With DFT (LDA), we obtain for chlorine replacing selenium in hexagonal ordered InSe<sub>0.5</sub>S<sub>0.5</sub> in #187 (site fraction 1/8) (remark: doubtful: the moment doesn't fit the electron count, so bands are partly filled on this k-mesh) a computed widest gap near the Fermi level of 0.261 eV and a computed gap between filled and empty levels of 0.000 eV.

Calculations on niobium replacing scandium in orthorhombic ScTa<sub>2</sub>V in #25 (site fraction 1/8) with DFT-PBE (remark: doubtful) yield a density of states within about 0.4 eV of the Fermi level of 1.447 states/eV per atom and a net spin moment of the cell of 12.36 μB.